First-principles data

Calculations on tetragonal ordered Cd0.5Hg0.5Se (space group P-4m2) (biaxial ε∥ = -1%, (001) plane) with DFT-r2SCAN yield a volume of 29.2 Å³/atom.
Calculations on monoclinic NiVTe4 (space group P21/m) (uniaxial ε_[010] = +2.4%, ε⊥ = 0) with MACE-MPA-0 (machine-learned potential) yield an energy relative to the unstrained cell of 2.500 meV/atom and a uniaxial stress, positive in tension of 1.292 GPa.